First-principles data

Q: What does DFT-PBEsol give for SrAgRhH6 (F-43m)?
A: The elastic stiffness c44 is 23.39 GPa, the Poisson's ratio (Voigt–Reuss–Hill average) is 0.307, the aggregate compressional wave velocity VP is 3.989 km/s, the aggregate shear-wave velocity VS is 2.105 km/s and the θD from the mean sound velocity is 324.1 K.

Q: What does rigid-ion Morse (force field) give for Zn6TiO8 (Fm-3m) (+1.5% uniaxial strain along [111], other dimensions held)?
A: The strain energy is 2.021 meV per atom and the stress along the uniaxial loading direction (positive for tension) is 4.293 GPa.

Q: What does DFT-PBEsol give for ordered Ga0.2Al0.8As0.8Sb0.2 (I-4m2) (remark: doubtful)?
A: The total (electronic + ionic) dielectric constant is 12.9.

Task: estimate the TASK result for Cs2Mg2Si2O7 (P-31m).
Answer: electron effective mass 0.86 m_0

Task: estimate the DFT (r2SCAN) result for Rb2YScSe4 (P2/m).
Answer: theoretical electronic band gap 1.97 eV

Task: estimate the N12 result for In3BN3P (P3m1) ((11-20)-plane biaxial strain: +1%) (remark: doubtful: the smearing may have much effect on the result; without LO-TO splitting).
Answer: highest-frequency Γ mode without LO–TO splitting 920 cm^-1

Q: What does DFT (LDA) give for BaLa2O2 (I4/mmm) (on the lattice of BaY2O2)?
A: The average DOS within approximately ±0.2 eV of the Fermi level is 1.124 states/eV per atom.

Task: estimate the PET-OMAD-S (machine-learned potential) result for CdHg3Te4 (R3m).
Answer: average volume per atom 34.5 Å³ per atom

Q: What does PET-MAD-S 1.6 (machine-learned potential) give for Ti3Pd2 (I4/mmm)?
A: The bulk modulus B is 126 GPa.

Task: estimate the TM result for Ti2TaBi (P4/mmm).
Answer: average volume per atom 18.5 Å³ per atom

Q: What does BEEF-vdW give for Al3C (R-3m)?
A: The formation energy is -0.01 eV/atom.

Task: estimate the DFT (LDA) result for CaAl2SnO6 (R3).
Answer: average volume per atom 10.0 Å³ per atom